PBEsol gives C diffusion along the Rh(111)/N-terminated WC-type TaN(0001) coincidence interface (16:13 supercell match, relative rotation 13.9°, with the strain (1.5% and 1.5%) applied to TaN) (remark: the same calculation in r2SCAN missed its lab check; an idealized interface) an energy of the segregated solute minus that at its most stable site in bulk Rh of -0.18 eV. PBEsol predicts that GB diffusion of In in the Σ5 (310)[001] symmetric tilt GB of fcc Rh (remark: the same calculation in r2SCAN missed its lab check) has an energy of the segregated solute minus that at its most stable site in bulk Rh of -0.77 eV.